First-principles data

amorphous InGaZnO4, O atom (bonded to 1 In, 1 Ga and 1 Zn; to 1 In, 1 Ga and 2 Zn without the defect; 3.19 Å from the defect) at an O vacancy holding one H (charge -1; as H on metal; the missing O was bonded to 1 Ga and 2 Zn; nearest metals Ga at 1.7 Å, Zn at 1.9 Å, Zn at 2.1 Å, Ga at 3.2 Å and Ga at 3.6 Å); HSE06 on r2SCAN geometries (remark: such values missed their lab check; a learned potential made the glass; it may ionize in a larger cell; metals trap two of the electrons, and in HSE06 such forms are almost never as stable as charge +1); quadrupole coupling C_Q of ¹⁷O 5.59 MHz